r2SCAN run on amorphous InGaZnO4 with a low mass density of 4.75 g cm⁻³, Ga atom (bonded to 4 O; 3.69 Å from the defect) at an O vacancy holding two H (charge 0; as two H on metals; the missing O was bonded to 2 In and 1 Zn; nearest metals In at 2.1 Å, In at 2.5 Å, Zn at 2.5 Å, Zn at 2.6 Å and Zn at 3.7 Å) (remark: not checked against measurements; a learned potential made the glass; with the core hole its sign may differ) finished: initial-state Ga 1s core-level binding energy shift relative to the Ga average in the defect-free film = 0.16 eV, Ga 1s binding energy shift in the initial-state approximation, relative to the same atom without the defect = -0.27 eV